[ωB97X-D3(BJ)] gas-phase oxidative addition of NH3 to IrH(PF3)3 to form IrH2(NH2)(PF3)3 (remark: a species has a lower, rearranged form; the path may end in a higher isomer of the product; a species is a high-lying triplet, not what would really form): distance in the product between the formerly bonded N and H atoms = 3.63 Å, BO_Mayer(N–H) of the broken bond in the product = 0.04, interatomic distance R(Ir-N) of the newly created bond in the product = 2.04 Å, Mayer bond index for the Ir-N bond formed in the product = 0.76, interatomic distance R(Ir-H) of the newly created bond in the product = 1.61 Å, Mayer bond index for the Ir-H bond formed in the product = 0.81